Calculated properties

1. unsupported 6-cation-layer (001) slab cleaved from ferroelectric o-Hf0.5Zr0.5O2 (Pca21), polar axis c, Hf and Zr in alternate planes, with 1 × (O replaced by N on the positive face and H⁺ added on the negative face) per 26 Å² cell: HSE06 on r2SCAN+rVV10 geometries (remark: not checked against measurements; sensitive to the arrangement of H) vacuum level at the polarization's positive face minus that at its negative face 1.65 eV